Crystal, Space group, System, Method, Remark, Result
WZn6, Fm-3m, "Cr substituting for W, 1 in 4", DFT-LDA, -, spin polarization near EF -34.42 %; largest atomic spin magnetic moment 1.565 μB
WSi2C3, Imm2, "(100) surface, 6.1 Å film", EV93, -, WF 4.20 eV
NiRh4, "I4/m, No. 87", -, DFT (PBEsol), -, C33 416.4 GPa; C44 186.8 GPa; Poisson's ratio νH in the Hill approximation 0.277; polycrystalline longitudinal elastic wave velocity vl 6.304 km s⁻¹; S-wave velocity of the polycrystalline material 3.500 km s⁻¹; θD^el 494.3 K
CdSrH4F8, "F222, No. 22", -, SevenNet-l3i5 (machine-learned potential), -, incompressibility 54 GPa
ZnGa4As4S, R3m, "(11-20) surface, 7.9 Å film", optB86b-vdW, -, electron affinity 4.03 eV
Au2Pd6Zr, "C2/m, No. 12", "(100) surface plane, t_film = 12.6 Å", SevenNet-0 (machine-learned potential), -, surface formation energy 1.24 J/m^2
Mg4CuIn, C2/c, "(100) surface, 7.6 Å film", GAM, doubtful: it includes the strain energy of another functional's geometry, surface formation energy 1.09 J/m^2
Ba3InS4Cl, I4/mcm, "neutral Li interstitial, 36-atom cell, from the pure elements", HSE06 hybrid DFT, -, ΔEf 0.70 eV